Formula & Case & Theory & Remark & log10 of the net rate per site in s⁻¹ at 150 °C, ignoring competing reactions & log10 of the net rate per site in s⁻¹ at 250 °C, ignoring competing reactions & log10 of the net rate per site in s⁻¹ at 350 °C, ignoring competing reactions & log10 of the net rate per site in s⁻¹ at 450 °C, ignoring competing reactions \\
\hline
α-cristobalite SiO2(101) with 4.9 OCH3 per nm² & reaction OMe* + MoCl5 → Cl* + MoCl4(OMe), 1.63 nm² cell, gas at 10 Pa & transition-state theory on r2SCAN+rVV10 & this method missed its lab check on sticking probabilities; an approximate top, which may be no true saddle; with estimated vibrations & -8.1 & -7.0 & -6.2 & -5.6 \\